At the LDA level, L12 Ni3Fe shows a net magnetic moment of 1.14 μB per atom. As measured, it has a saturation moment per atom of 1.2 μB (Cu3Au type, ordered, approximate).
According to SevenNet-l3i5 (machine-learned potential), SrTiPt in P4/nmm, #129 has a shear modulus (Hill average) of 7.69 GPa, a Young's modulus (Hill average) of 22.06 GPa, an elastic constant C11 of 69.54 GPa, an elastic constant C12 of 64.44 GPa, an elastic constant C13 of 50.30 GPa and an elastic constant C33 of 54.22 GPa.
At the HSE06 level, HfV2Al4 in I4/mmm shows an elastic constant C33 of 303.0 GPa, an elastic constant C44 of 92.32 GPa, a Poisson's ratio (Hill average) of 0.223, a longitudinal speed of sound in a polycrystal of 6.761 km/s, a transverse speed of sound in a polycrystal of 4.037 km/s and an elastic Debye temperature of 533.8 K.
According to vdW-DF2, Cs2SrCaBr6 in Fm-3m, #225 has a theoretical smallest direct gap of 3.991 eV.
At the r²SCAN+SOC level, Ta5Rh in P4/mmm, #123 (under biaxial strain of -2% in the (001) plane) shows a volume of 17.0 Å³ per atom.
According to HISS, Ag2CdPbS2Se2 in Fmm2 has a volume of 26.8 Å³ per atom.
According to PBEsol, TiTa2V3N6 in P3m1, #156 has a lowest optical phonon at the zone centre (negative if imaginary) of 78.40 cm⁻¹, a resistivity from phonons at 300 K (in the basal plane) of 25.84 μΩ cm, a resistivity from phonons at 300 K (along c) of 230.8 μΩ cm, an electron-phonon coupling constant λ of 0.230 and an electrons' mean free path at 300 K of 11.82 nm.
According to rev-vdW-DF2, TiTaSi4 in F222 has a formation energy of -0.46 eV per atom.
At the PBEsol level, B2 ruthenium monosilicide shows a volume of 12.3 Å³ per atom.
According to PBEsol, ScPt2Zn3 in P6/mmm, #191 (under biaxial strain of +0.5% in the (0001) plane) has a lowest optical phonon at the zone centre (negative if imaginary) of 35.65 cm⁻¹.
According to HSE12s, Ti3C2P in P6_3/mmc, #194 has a theoretical band gap of 0.00 eV.
According to r2SCAN, Pb4GeSn3 in Amm2, #38 has a lattice constant a of 4.702 Å, a lattice constant b of 9.325 Å, a lattice constant c of 13.46 Å, a density of 7.076 g/cm³, a mean distance to the nearest neighbour of 2.822 Å and a shortest distance from Pb to its first shell of neighbours of 2.820 Å.
According to SCAN, IrO2 (iridium(IV) oxide) in P4_2/mnm, #136 (+1% uniaxial strain parallel to [110]) has a density of states within about 0.2 eV of the Fermi level of 0.478 states/eV per atom.
According to r2SCAN, PdAuIn2 in P-3m1, #164 (under biaxial strain of -3% in the (0001) plane) has a lowest optical phonon at the zone centre (negative if imaginary) of 93.25 cm⁻¹.
According to HSE06, SrMg2Sn2 in I4/mmm, #139 (uniaxial ε_[110] = +2.4%, ε⊥ = 0) has a theoretical band gap of 0.00 eV.
According to LDA, Cd5S3Te2 in I-4m2 has a formation energy of -0.50 eV per atom.